Simulation summary

With detailed balance with unit sticking on optB88-vdW//rev-vdW-DF2, we obtain for Co(acac)3 adsorbed on Al/Co-terminated CoAl(110) (acac: acetylacetonate) (remark: the same calculation in rev-vdW-DF2 missed its lab check on binding energies) a base-10 logarithm of the desorption rate constant in s⁻¹ at 200 °C of -1.3, a base-10 logarithm of the desorption rate constant in s⁻¹ at 300 °C of 2.9 and a base-10 logarithm of the desorption rate constant in s⁻¹ at 400 °C of 5.8.

Calculations on CH2NH adsorbed on W(110) with detailed balance with unit sticking on RPBE//rev-vdW-DF2 (remark: the same calculation in rev-vdW-DF2 missed its lab check on binding energies) yield a base-10 logarithm of the desorption rate constant in s⁻¹ at 200 °C of -2.8, a base-10 logarithm of the desorption rate constant in s⁻¹ at 300 °C of 0.8 and a base-10 logarithm of the desorption rate constant in s⁻¹ at 400 °C of 3.2.

Calculations on cyclo[CH(CH(CH3)2)CH2CH2CH(CH3)CH2CH2] adsorbed on Ru(10-15) with detailed balance with unit sticking on r²SCAN+rVV10//rev-vdW-DF2 (remark: the same calculation in rev-vdW-DF2 missed its lab check on binding energies) yield a base-10 logarithm of the desorption rate constant in s⁻¹ at 200 °C of -1.2, a base-10 logarithm of the desorption rate constant in s⁻¹ at 300 °C of 2.1 and a base-10 logarithm of the desorption rate constant in s⁻¹ at 400 °C of 4.3.

Calculations on Al(N(CH3)2)2(iPr-amd) adsorbed on Al-terminated θ-CuAl2(001) (iPr-amd: N,N'-diisopropylacetamidinate) with detailed balance with unit sticking on optB88-vdW//rev-vdW-DF2 (remark: the same calculation in rev-vdW-DF2 missed its lab check on binding energies) yield a base-10 logarithm of the desorption rate constant in s⁻¹ at 200 °C of -1.5, a base-10 logarithm of the desorption rate constant in s⁻¹ at 300 °C of 2.6 and a base-10 logarithm of the desorption rate constant in s⁻¹ at 400 °C of 5.5.

With detailed balance with unit sticking on r²SCAN+rVV10//rev-vdW-DF2, we obtain for adsorbed NO on Mo(110) (remark: the same calculation in rev-vdW-DF2 missed its lab check on binding energies) a base-10 logarithm of the desorption rate constant in s⁻¹ at 200 °C of -24.9, a base-10 logarithm of the desorption rate constant in s⁻¹ at 300 °C of -17.7 and a base-10 logarithm of the desorption rate constant in s⁻¹ at 400 °C of -12.6.

With detailed balance with unit sticking on optB88-vdW//rev-vdW-DF2, we obtain for cyclo[CH2CH2CH2CH2CHCH] adsorbed on Si-terminated tetragonal WSi2(112) (remark: the same calculation in rev-vdW-DF2 missed its lab check on binding energies) a base-10 logarithm of the desorption rate constant in s⁻¹ at 200 °C of 4.2, a base-10 logarithm of the desorption rate constant in s⁻¹ at 300 °C of 6.6 and a base-10 logarithm of the desorption rate constant in s⁻¹ at 400 °C of 8.2.

Calculations on SiH3OC(CH3)(CHC(CH3)(O)) adsorbed on Ru/Si-terminated CsCl-type RuSi(110) with detailed balance with unit sticking on optB88-vdW//rev-vdW-DF2 (remark: the same calculation in rev-vdW-DF2 missed its lab check on binding energies; a lower, chelated state may have been missed) yield a base-10 logarithm of the desorption rate constant in s⁻¹ at 200 °C of -1.8, a base-10 logarithm of the desorption rate constant in s⁻¹ at 300 °C of 2.1 and a base-10 logarithm of the desorption rate constant in s⁻¹ at 400 °C of 4.8.

With detailed balance with unit sticking on rev-vdW-DF2, we obtain for adsorbed O2 on Co(0001) (remark: this method missed its lab check on binding energies; some starts fell apart, so it may be short-lived) a base-10 logarithm of the desorption rate constant in s⁻¹ at 200 °C of 7.4, a base-10 logarithm of the desorption rate constant in s⁻¹ at 300 °C of 8.8 and a base-10 logarithm of the desorption rate constant in s⁻¹ at 400 °C of 9.8.

With detailed balance with unit sticking on rev-vdW-DF2, we obtain for surface-bound Al(CH3)Cl2 on aluminum-terminated RuAl(100) (remark: this method missed its lab check on binding energies) a base-10 logarithm of the desorption rate constant in s⁻¹ at 200 °C of -4.9, a base-10 logarithm of the desorption rate constant in s⁻¹ at 300 °C of -1.0 and a base-10 logarithm of the desorption rate constant in s⁻¹ at 400 °C of 1.8.

With detailed balance with unit sticking on RPBE//rev-vdW-DF2, we obtain for Ir(acac)(CO)2 adsorbed on Al/Ir-terminated IrAl(110) (acac: acetylacetonate) (remark: the same calculation in rev-vdW-DF2 missed its lab check on binding energies) a base-10 logarithm of the desorption rate constant in s⁻¹ at 200 °C of 9.6, a base-10 logarithm of the desorption rate constant in s⁻¹ at 300 °C of 11.2 and a base-10 logarithm of the desorption rate constant in s⁻¹ at 400 °C of 12.3.

With detailed balance with unit sticking on rev-vdW-DF2, we obtain for CH3NCH2 adsorbed on N/Ti-terminated TiN(100) (remark: this method missed its lab check on binding energies) a base-10 logarithm of the desorption rate constant in s⁻¹ at 200 °C of 6.4, a base-10 logarithm of the desorption rate constant in s⁻¹ at 300 °C of 8.1 and a base-10 logarithm of the desorption rate constant in s⁻¹ at 400 °C of 9.3.

With detailed balance with unit sticking on rev-vdW-DF2, we obtain for SiH3Br adsorbed on Si-terminated TiSi(210) (axes b < c < a) (remark: this method missed its lab check on binding energies) a base-10 logarithm of the desorption rate constant in s⁻¹ at 200 °C of 0.1, a base-10 logarithm of the desorption rate constant in s⁻¹ at 300 °C of 3.0 and a base-10 logarithm of the desorption rate constant in s⁻¹ at 400 °C of 5.0.

With detailed balance with unit sticking on optB88-vdW//rev-vdW-DF2, we obtain for AlH(CH3)Cl adsorbed at the Al-terminated γ-TiAl(110) surface (remark: the same calculation in rev-vdW-DF2 missed its lab check on binding energies) a base-10 logarithm of the desorption rate constant in s⁻¹ at 200 °C of -0.5, a base-10 logarithm of the desorption rate constant in s⁻¹ at 300 °C of 2.6 and a base-10 logarithm of the desorption rate constant in s⁻¹ at 400 °C of 4.8.

Calculations on AlH2(dmap) adsorbed on Cu(111) (dmap: 1-dimethylamino-2-propoxide) with detailed balance with unit sticking on rev-vdW-DF2 (remark: this method missed its lab check on binding energies; some starts fell apart, so it may be short-lived) yield a base-10 logarithm of the desorption rate constant in s⁻¹ at 200 °C of 0.8, a base-10 logarithm of the desorption rate constant in s⁻¹ at 300 °C of 3.7 and a base-10 logarithm of the desorption rate constant in s⁻¹ at 400 °C of 5.7.

Calculations on adsorbed CH2CHCHCO on Rh(111) with detailed balance with unit sticking on RPBE//rev-vdW-DF2 (remark: the same calculation in rev-vdW-DF2 missed its lab check on binding energies) yield a base-10 logarithm of the desorption rate constant in s⁻¹ at 200 °C of 4.7, a base-10 logarithm of the desorption rate constant in s⁻¹ at 300 °C of 7.2 and a base-10 logarithm of the desorption rate constant in s⁻¹ at 400 °C of 9.0.

With detailed balance with unit sticking on rev-vdW-DF2, we obtain for CO2* on the Mo/N-terminated β-Mo2N(001) surface (remark: this method missed its lab check on binding energies) a base-10 logarithm of the desorption rate constant in s⁻¹ at 200 °C of -3.7, a base-10 logarithm of the desorption rate constant in s⁻¹ at 300 °C of -0.2 and a base-10 logarithm of the desorption rate constant in s⁻¹ at 400 °C of 2.3.

Calculations on Al(Me-amd)(CH3)2* on mixed Al/Sc-terminated Al3Sc(111) (Me-amd: N,N'-dimethylacetamidinate) with detailed balance with unit sticking on optB88-vdW//rev-vdW-DF2 (remark: the same calculation in rev-vdW-DF2 missed its lab check on binding energies) yield a base-10 logarithm of the desorption rate constant in s⁻¹ at 200 °C of 6.7, a base-10 logarithm of the desorption rate constant in s⁻¹ at 300 °C of 9.2 and a base-10 logarithm of the desorption rate constant in s⁻¹ at 400 °C of 10.8.

With detailed balance with unit sticking on optB88-vdW//rev-vdW-DF2, we obtain for Co(CO)4 adsorbed on Co/Si-terminated CoSi2(110) (remark: the same calculation in rev-vdW-DF2 missed its lab check on binding energies; a pose with a barely broken bond is lower; some starts fell apart, so it may be short-lived) a base-10 logarithm of the desorption rate constant in s⁻¹ at 200 °C of 0.9, a base-10 logarithm of the desorption rate constant in s⁻¹ at 300 °C of 4.0 and a base-10 logarithm of the desorption rate constant in s⁻¹ at 400 °C of 6.2.

Calculations on SiHF3 adsorbed on Si/Ti-terminated C54-TiSi2(131) (axes a < b < c) with detailed balance with unit sticking on rev-vdW-DF2 (remark: this method missed its lab check on binding energies; some starts fell apart, so it may be short-lived) yield a base-10 logarithm of the desorption rate constant in s⁻¹ at 200 °C of 3.4, a base-10 logarithm of the desorption rate constant in s⁻¹ at 300 °C of 5.7 and a base-10 logarithm of the desorption rate constant in s⁻¹ at 400 °C of 7.2.

Calculations on SiH2Br2* on the Si-terminated hexagonal MoSi2(10-11) surface with detailed balance with unit sticking on optB88-vdW//rev-vdW-DF2 (remark: the same calculation in rev-vdW-DF2 missed its lab check on binding energies) yield a base-10 logarithm of the desorption rate constant in s⁻¹ at 200 °C of 10.7, a base-10 logarithm of the desorption rate constant in s⁻¹ at 300 °C of 11.6 and a base-10 logarithm of the desorption rate constant in s⁻¹ at 400 °C of 12.2.

Calculations on BH2N(C(CH3)(NCH3))(CH3) adsorbed on Ir(111) with detailed balance with unit sticking on r²SCAN+rVV10//rev-vdW-DF2 (remark: the same calculation in rev-vdW-DF2 missed its lab check on binding energies; a bond is so stretched that an adsorbate may be little more than its pieces; some starts fell apart, so it may be short-lived) yield a base-10 logarithm of the desorption rate constant in s⁻¹ at 200 °C of -16.7, a base-10 logarithm of the desorption rate constant in s⁻¹ at 300 °C of -10.1 and a base-10 logarithm of the desorption rate constant in s⁻¹ at 400 °C of -5.6.

With detailed balance with unit sticking on optB88-vdW//rev-vdW-DF2, we obtain for surface-bound HN(CH3)2 on silicon-terminated TaSi2(10-12) (remark: the same calculation in rev-vdW-DF2 missed its lab check on binding energies) a base-10 logarithm of the desorption rate constant in s⁻¹ at 200 °C of 5.0, a base-10 logarithm of the desorption rate constant in s⁻¹ at 300 °C of 6.9 and a base-10 logarithm of the desorption rate constant in s⁻¹ at 400 °C of 8.3.

Calculations on surface-bound AlH2I on aluminum-terminated Al3Ti(110) with detailed balance with unit sticking on optB88-vdW//rev-vdW-DF2 (remark: the same calculation in rev-vdW-DF2 missed its lab check on binding energies) yield a base-10 logarithm of the desorption rate constant in s⁻¹ at 200 °C of -3.1, a base-10 logarithm of the desorption rate constant in s⁻¹ at 300 °C of 0.4 and a base-10 logarithm of the desorption rate constant in s⁻¹ at 400 °C of 2.9.

With detailed balance with unit sticking on rev-vdW-DF2, we obtain for SiO* on Ni/Si-terminated NiSi(111) (remark: this method missed its lab check on binding energies) a base-10 logarithm of the desorption rate constant in s⁻¹ at 200 °C of -15.4, a base-10 logarithm of the desorption rate constant in s⁻¹ at 300 °C of -9.7 and a base-10 logarithm of the desorption rate constant in s⁻¹ at 400 °C of -5.8.

Calculations on surface-bound H2 on silicon-terminated Mo3Si(110) with detailed balance with unit sticking on optB88-vdW//rev-vdW-DF2 (remark: the same calculation in rev-vdW-DF2 missed its lab check on binding energies) yield a base-10 logarithm of the desorption rate constant in s⁻¹ at 200 °C of 12.2, a base-10 logarithm of the desorption rate constant in s⁻¹ at 300 °C of 12.6 and a base-10 logarithm of the desorption rate constant in s⁻¹ at 400 °C of 12.9.

With detailed balance with unit sticking on rev-vdW-DF2, we obtain for AlI* on Al/Rh-terminated RhAl(110) (remark: this method missed its lab check on binding energies) a base-10 logarithm of the desorption rate constant in s⁻¹ at 200 °C of -16.0, a base-10 logarithm of the desorption rate constant in s⁻¹ at 300 °C of -10.4 and a base-10 logarithm of the desorption rate constant in s⁻¹ at 400 °C of -6.5.

Calculations on Al(N(CH3)2)2Cp adsorbed on Al-terminated Al3Ta(110) with detailed balance with unit sticking on optB88-vdW//rev-vdW-DF2 (remark: the same calculation in rev-vdW-DF2 missed its lab check on binding energies) yield a base-10 logarithm of the desorption rate constant in s⁻¹ at 200 °C of -10.7, a base-10 logarithm of the desorption rate constant in s⁻¹ at 300 °C of -5.2 and a base-10 logarithm of the desorption rate constant in s⁻¹ at 400 °C of -1.3.

With detailed balance with unit sticking on rev-vdW-DF2, we obtain for Ni(EtCp)2 adsorbed on Si-terminated NiSi2(111) (remark: this method missed its lab check on binding energies) a base-10 logarithm of the desorption rate constant in s⁻¹ at 200 °C of 4.3, a base-10 logarithm of the desorption rate constant in s⁻¹ at 300 °C of 7.1 and a base-10 logarithm of the desorption rate constant in s⁻¹ at 400 °C of 8.9.

Calculations on PF3* on Al/Ni-terminated NiAl(110) with detailed balance with unit sticking on RPBE//rev-vdW-DF2 (remark: the same calculation in rev-vdW-DF2 missed its lab check on binding energies) yield a base-10 logarithm of the desorption rate constant in s⁻¹ at 200 °C of 12.1, a base-10 logarithm of the desorption rate constant in s⁻¹ at 300 °C of 12.8 and a base-10 logarithm of the desorption rate constant in s⁻¹ at 400 °C of 13.3.

Calculations on atomic Cl adsorbed on Si-terminated MnP-type RhSi(011) (axes b < a < c) with detailed balance with unit sticking on rev-vdW-DF2 (remark: this method missed its lab check on binding energies) yield a base-10 logarithm of the desorption rate constant in s⁻¹ at 200 °C of -24.1, a base-10 logarithm of the desorption rate constant in s⁻¹ at 300 °C of -17.5 and a base-10 logarithm of the desorption rate constant in s⁻¹ at 400 °C of -12.8.

With detailed balance with unit sticking on optB88-vdW//rev-vdW-DF2, we obtain for surface-bound SiI3CH3 on silicon-terminated NbSi2(10-12) (remark: the same calculation in rev-vdW-DF2 missed its lab check on binding energies; an adsorbed state has a lower form, perhaps behind a barrier) a base-10 logarithm of the desorption rate constant in s⁻¹ at 200 °C of 9.1, a base-10 logarithm of the desorption rate constant in s⁻¹ at 300 °C of 10.5 and a base-10 logarithm of the desorption rate constant in s⁻¹ at 400 °C of 11.4.

With detailed balance with unit sticking on r²SCAN+rVV10//rev-vdW-DF2, we obtain for surface-bound SiO on silicon-terminated Mo5Si3(110) (remark: the same calculation in rev-vdW-DF2 missed its lab check on binding energies) a base-10 logarithm of the desorption rate constant in s⁻¹ at 200 °C of -10.6, a base-10 logarithm of the desorption rate constant in s⁻¹ at 300 °C of -5.9 and a base-10 logarithm of the desorption rate constant in s⁻¹ at 400 °C of -2.6.